Calculated properties

* Mg3HfBe2B26 (C2): r2SCAN+rVV10 formation energy per atom -0.15 eV atom⁻¹
* CsSc6Zr3Te12 (P-62m): r2SCAN+rVV10 formation energy per atom -1.30 eV atom⁻¹